## monoclinic HfO2 [P21/c], Ca on Hf's site next to N on O's site, charge +1, spin 1, on the O site with 3 Hf at a mean 2.08 Å, about C1 symmetry, nucleus: Hf with 7 O at 2.06 to 2.30 Å and 1 N at 2.93 Å, 2.93 Å from the atom with the most spin
r²SCAN on HSE06 geometries results
remark: the isotropic part lacks core polarization
¹⁷⁷Hf Fermi contact hyperfine interaction: 7.92 MHz
dipolar ¹⁷⁷Hf hyperfine coupling constant T (A∥ = a<sub>iso</sub> + 2T): 0.83 MHz